Compound  Symmetry  Case  Method  Remark  Result
Mg6CuSn  Amm2  In substituting for Mg (site 1 of 4), 4.17% In  DFT-PBE  -  density of states within about 0.4 eV of the Fermi level 0.389 states/eV per atom
TaW3S6Te2  #156  -  r²SCAN+D3(BJ)-ATM+SOC  doubtful  density of states within about 0.4 eV of the Fermi level 0.221 states/eV per atom
spinel-type Fe2AlO4  -  -  DFT-PBE  -  density of states within about 0.4 eV of the Fermi level 0.375 states/eV per atom; spin polarisation near the Fermi level -90.07 %; largest spin moment on one atom 3.973 μB
Ba2Pd7Hg3O14  #12  neutral mercury self-interstitial (Hg_i), 26-atom cell  DFT-r2SCAN  -  density of states within about 0.4 eV of the Fermi level 0.269 states/eV per atom
PbSi2Ge3  #8  silicon-site aluminum (Al_Si) (site 2 of 4), 25% Al  DFT-PBEsol  -  density of states within about 0.4 eV of the Fermi level 0.190 states/eV per atom
VWMo2Si8  #119  -  PW91  -  density of states within about 0.4 eV of the Fermi level 0.261 states/eV per atom
CuPt-ordered InAs0.5Sb0.5  #160  -  DFT-PBE  -  density of states within about 0.4 eV of the Fermi level 0.040 states/eV per atom
zinc blende Sn0.5Ge0.5  -  neutral tin self-interstitial (Sn_i), 32-atom cell  DFT-r2SCAN  -  density of states within about 0.4 eV of the Fermi level 0.231 states/eV per atom
MgYAg  #157  yttrium-site zirconium (Zr_Y), 1 in 9  DFT-PBEsol  -  density of states within about 0.4 eV of the Fermi level 0.859 states/eV per atom
ReRu3  P63/mmc  neutral Re-on-Ru antisite, 24-atom cell  DFT-PBEsol  -  density of states within about 0.4 eV of the Fermi level 0.700 states/eV per atom
InAl5As6  #164  neutral arsenic vacancy (V_As) (site 3 of 3), 36-atom cell  RPBE  -  density of states within about 0.4 eV of the Fermi level 0.242 states/eV per atom
Mg6GaSb  #25  antimony-site bismuth (Bi_Sb), 1 in 4  DFT-PBEsol  -  density of states within about 0.4 eV of the Fermi level 0.434 states/eV per atom